First-principles data

alpha-quartz SiO2 (P3_221), B_Si–As_Si center, charge -1, spin 1/2, about C1 symmetry, nucleus: Si with 4 O at 1.60 to 1.63 Å, 3.19 Å from the atom with the most spin | DFT-HSE06 (remark: this charge is never the stable one; the isotropic part lacks core polarization) | isotropic ²⁹Si hyperfine coupling a: -5.52 MHz | axial ²⁹Si hyperfine coupling b (A∥ = a + 2b): -2.35 MHz
tetragonal (P42/nmc) ZrO2 with uncompensated vacancies on 3.12% of the O sites, clamped to the polar phase's (001) plane at +2% biaxial strain, in its own lowest orientation, Zr32O62 cell | r²SCAN+rVV10 (remark: the atoms moved further after the cell was relaxed, which leaves some stress) | density: 5.823 g/cm³
the reaction SiHCl* → SiCl* + H* on Si-terminated IrSi(011) (axes b < a < c) | RPBE//rev-vdW-DF2 (remark: the saddle has no imaginary mode on a rigid slab) | activation barrier from the adsorbed reactant: 0.29 eV
amorphous In-Ga-Zn oxide (In:Ga:Zn = 5:1:6), H atom (neighbours Zn at 1.67 Å (which has 3 O), Zn at 1.77 Å (4 O); nearest O at 2.50 and 2.71 Å) at interstitial H (charge -1; as H on metal; nearest metals Zn at 1.7 Å, Zn at 1.8 Å, In at 2.6 Å, In at 2.9 Å and Ga at 3.0 Å) | LAK on r²SCAN geometries (remark: such values missed their lab check, which had only other elements; a learned potential made the glass; usually not the lowest form at this charge) | quadrupole coupling C_Q of ²H: 0.048 MHz | field-gradient asymmetry η: 0.61
surface reaction BO(ads) → B(ads) + O(ads) on Rh(111) | harmonic transition-state theory on optB88-vdW//rev-vdW-DF2 (remark: the same calculation in rev-vdW-DF2 missed its lab check on barriers) | log10 of the forward rate constant in s⁻¹ (200 °C): -12.9 | log10 of the forward rate constant in s⁻¹ (300 °C): -8.7 | log10 of the forward rate constant in s⁻¹ (400 °C): -5.7 | log10 of the backward rate constant in s⁻¹ (300 °C, per site at unit coverages): 2.7
amorphous 3:1:2 indium-gallium-zinc oxide, In atom (bonded to 5 O and 1 H; to 6 O without the defect; 2.20 Å from the defect) at an O vacancy holding one H (charge +1; as H on metal; the missing O was bonded to 3 In; nearest metals In at 2.0 Å, In at 2.0 Å, In at 2.2 Å, Ga at 3.5 Å and Zn at 3.7 Å) | HSE06 on r²SCAN geometries (remark: such values missed their lab check, which had only other elements; a learned potential made the glass) | quadrupole coupling C_Q of ¹¹⁵In: -230 MHz
Br2 on an otherwise clean Ru(0001) surface, coverage 0.99 per nm², reacted: split into 2 × Br (on Ru), 1 Br-Br bond opened | r²SCAN+rVV10 | nonlocal dispersion term of the adsorption energy: -0.46 eV
V_Si near the interface of Si0.5Ge0.5 grown pseudomorphically on Si(001), 3.4 Å into the Si from interface 1, at a site bonded to 4 Si | DFT-HSE06 (remark: one site in one model; shallow levels aren't counted; the defect moves or rebonds away from this site) | stable charge with the Fermi level at the VBM of Si0.5Ge0.5: 0.00 e | stable charge with the Fermi level at the CBM of Si0.5Ge0.5: -2 e